Calculated properties

| Formula | Symmetry | Theory | ε∞ (r2SCAN) |
|---|---|---|---|
| KLaNb2O7 | Amm2 | DFT-r2SCAN | 4.08 |
| Al2TeS2 | I41md | DFT-r2SCAN | 5.20 |
| SrGe6N8 | Imm2 | DFT-r2SCAN | 5.01 |
| Mg2GeSiP4 | I-4 | DFT-r2SCAN | 8.08 |
| AgHg2AlTe4 | I-4 | DFT-r2SCAN | 10.77 |
| GaGeTe | R-3m | DFT-r2SCAN | 10.28 |
| Tl3NbSe4 | I-43m | DFT-r2SCAN | 7.67 |
| Rb2Zn3S4 | Ibam | DFT-r2SCAN | 4.20 |